Calculated properties

| Crystal | Case | Theory | Al-O distance [Å] |
|---|---|---|---|
| gaseous Al(OiPr) | name: isopropoxoaluminium | ωB97X-D3(BJ) | 1.676 |